Crystal	Space group	Theory	Result
Al8SbAs7	F-43m	DFT (r2SCAN)	pressure derivative of the highest mode frequency 4.6 cm-1/GPa; mode Grüneisen parameter of the highest-frequency phonon 0.85; γ_min for phonon modes with ω ≥ 50 cm-1 -1.4; incompressibility 72 GPa
Ni3PtSi4	P21/m	DFT (r2SCAN)	pressure derivative of the highest mode frequency 3.1 cm-1/GPa; mode Grüneisen parameter of the highest-frequency phonon 1.32; γ_min for phonon modes with ω ≥ 50 cm-1 1.2; incompressibility 183 GPa
Ga16 Ru7 Sc6	Fm-3m	DFT (r2SCAN)	pressure derivative of the highest mode frequency 3.3 cm-1/GPa; mode Grüneisen parameter of the highest-frequency phonon 1.60; γ_min for phonon modes with ω ≥ 50 cm-1 1.0; incompressibility 133 GPa
LiNbO3-type nickel titanate	-	r²SCAN+U	pressure derivative of the highest mode frequency 3.3 cm-1/GPa; mode Grüneisen parameter of the highest-frequency phonon 0.84; γ_min for phonon modes with ω ≥ 50 cm-1 0.63; incompressibility 198 GPa
F6 Ge2 Sr1	C2/m	r²SCAN+rVV10	pressure derivative of the highest mode frequency 5.7 cm-1/GPa; mode Grüneisen parameter of the highest-frequency phonon 0.36; γ_min for phonon modes with ω ≥ 50 cm-1 -1.4; incompressibility 35 GPa
Cu4 Hf3 Si2	P-62m	DFT (r2SCAN)	pressure derivative of the highest mode frequency 3.6 cm-1/GPa; mode Grüneisen parameter of the highest-frequency phonon 1.51; γ_min for phonon modes with ω ≥ 50 cm-1 1.44; incompressibility 160 GPa
Eu1 Hg1 Sn1	P63mc	DFT (r2SCAN)	pressure derivative of the highest mode frequency 4.8 cm-1/GPa; mode Grüneisen parameter of the highest-frequency phonon 1.70; γ_min for phonon modes with ω ≥ 50 cm-1 1.5; incompressibility 45 GPa
copper chromium diselenide	R3m	DFT (r2SCAN)	pressure derivative of the highest mode frequency 4.5 cm-1/GPa; mode Grüneisen parameter of the highest-frequency phonon 1.27; γ_min for phonon modes with ω ≥ 50 cm-1 1.27; incompressibility 82 GPa
Au1 Mg2	Pnma	DFT (r2SCAN)	pressure derivative of the highest mode frequency 9.8 cm-1/GPa; mode Grüneisen parameter of the highest-frequency phonon 2.00; γ_min for phonon modes with ω ≥ 50 cm-1 -0.5; incompressibility 60 GPa
Nb3S4	P63/m	DFT (r2SCAN)	pressure derivative of the highest mode frequency 3.1 cm-1/GPa; mode Grüneisen parameter of the highest-frequency phonon 0.69; γ_min for phonon modes with ω ≥ 50 cm-1 0.52; incompressibility 91 GPa
Bi2O2Te	I4/mmm	DFT (r2SCAN)	pressure derivative of the highest mode frequency 6.0 cm-1/GPa; mode Grüneisen parameter of the highest-frequency phonon 1.19; γ_min for phonon modes with ω ≥ 50 cm-1 0.77; incompressibility 78 GPa
Cd1 Zr2	I4/mmm	DFT (r2SCAN)	pressure derivative of the highest mode frequency 2.6 cm-1/GPa; mode Grüneisen parameter of the highest-frequency phonon 1.30; γ_min for phonon modes with ω ≥ 50 cm-1 0.3; incompressibility 85 GPa
palladium silicide	Pnma	DFT (r2SCAN)	pressure derivative of the highest mode frequency 4.0 cm-1/GPa; mode Grüneisen parameter of the highest-frequency phonon 1.76; γ_min for phonon modes with ω ≥ 50 cm-1 1.2; incompressibility 184 GPa
pentaniobium trisilicide	I4/mcm	DFT (r2SCAN)	pressure derivative of the highest mode frequency 4.4 cm-1/GPa; mode Grüneisen parameter of the highest-frequency phonon 2.11; γ_min for phonon modes with ω ≥ 50 cm-1 1.1; incompressibility 199 GPa
Fe1 Mn1 Si1	P-62m	DFT (r2SCAN)	pressure derivative of the highest mode frequency 3.4 cm-1/GPa; mode Grüneisen parameter of the highest-frequency phonon 1.36; γ_min for phonon modes with ω ≥ 50 cm-1 1.06; incompressibility 169 GPa
Cu1 Ga1 Hg2 S4	I-4	DFT (r2SCAN)	pressure derivative of the highest mode frequency 7.9 cm-1/GPa; mode Grüneisen parameter of the highest-frequency phonon 1.63; γ_min for phonon modes with ω ≥ 50 cm-1 0.6; incompressibility 70 GPa
Eu1 K4 P2 S8	Ibam	r²SCAN+rVV10	pressure derivative of the highest mode frequency 5.5 cm-1/GPa; mode Grüneisen parameter of the highest-frequency phonon 0.24; γ_min for phonon modes with ω ≥ 50 cm-1 0.11; incompressibility 26 GPa
stannite-type CuZn2InSe4	-	DFT (r2SCAN)	pressure derivative of the highest mode frequency 5.6 cm-1/GPa; mode Grüneisen parameter of the highest-frequency phonon 1.60; γ_min for phonon modes with ω ≥ 50 cm-1 -1.3; incompressibility 63 GPa
Al7 N8 Y1	Cm	DFT (r2SCAN)	pressure derivative of the highest mode frequency 4.5 cm-1/GPa; mode Grüneisen parameter of the highest-frequency phonon 1.10; γ_min for phonon modes with ω ≥ 50 cm-1 -0.8; incompressibility 188 GPa
Bi2MgO6	P42/mnm	DFT (r2SCAN)	pressure derivative of the highest mode frequency 7.5 cm-1/GPa; mode Grüneisen parameter of the highest-frequency phonon 1.55; incompressibility 139 GPa
iron diboride	Pnma	DFT (r2SCAN)	pressure derivative of the highest mode frequency 3.1 cm-1/GPa; mode Grüneisen parameter of the highest-frequency phonon 1.08; γ_min for phonon modes with ω ≥ 50 cm-1 0.73; incompressibility 325 GPa
Mg1 O3 Sn2	Pnma	DFT (r2SCAN)	pressure derivative of the highest mode frequency 7.6 cm-1/GPa; mode Grüneisen parameter of the highest-frequency phonon 0.63; γ_min for phonon modes with ω ≥ 50 cm-1 0.02; incompressibility 47 GPa
Bi1 Cu1 O3	Pnma	DFT (r2SCAN)	pressure derivative of the highest mode frequency 7.7 cm-1/GPa; mode Grüneisen parameter of the highest-frequency phonon 0.48; γ_min for phonon modes with ω ≥ 50 cm-1 -0.6; incompressibility 43 GPa
Bi2 O5 Sr2	Pnma	DFT (r2SCAN)	pressure derivative of the highest mode frequency 5.2 cm-1/GPa; mode Grüneisen parameter of the highest-frequency phonon 0.37; γ_min for phonon modes with ω ≥ 50 cm-1 -0.8; incompressibility 46 GPa